DFT results

Q: What does r²SCAN give for La4GeSe3 (I4/mmm)?
A: The net magnetic moment is 0.00 μB/atom.

Q: What does r²SCAN give for a Sc3Ag4LuS8(100) slab (Pm, monoclinic)?
A: The surface energy is 0.50 J/m2.